DFT results

At the PBE level, the (100) surface of Nb2CN (space group Imm2) (9.0 Å film) shows a mean nearest-neighbor separation of 2.152 Å, a slab thickness between the outermost nuclei of 7.306 Å and a shortest interatomic distance d_min of 2.019 Å.
According to PBEsol, K2AgAs (space group Cmcm) (remark: doubtful: it includes the strain energy of another functional's geometry) has an E_f of -0.37 eV per atom.